a shorted capacitor of wurtzite AlN (0001) between Re(0001) electrodes, 8 cation planes thick, hcp Re strained to fit the film, abrupt single-domain model, planes counted from the interface that the polarization points away from
functional: r2SCAN+rVV10
remark: not checked against measurements
N(EF) in cation plane 7: 0.0045 per eV per cation
N(EF) in cation plane 8: 0.016 per eV per cation